Simulation summary

* Si with 7×10¹³ cm⁻³ B at +0.42% strain: effective-mass theory with HSE06 parameters and dopant level, in ionisation statistics dopant freeze-out temperature 51.5 K
* +0.6%-strained GaP with Mg doping of 3×10¹⁵ cm⁻³: effective-mass theory with HSE06 parameters and dopant level, in ionisation statistics dopant freeze-out temperature 92.0 K
* +0.15%-strained SiC with nitrogen doping of 3×10¹³ cm⁻³: effective-mass theory with HSE06 parameters and dopant level, in ionisation statistics dopant freeze-out temperature 55.5 K
* +0.3%-strained GaAs with germanium doping of 1×10¹³ cm⁻³: effective-mass theory with HSE06 parameters and dopant level, in ionisation statistics dopant freeze-out temperature 36.9 K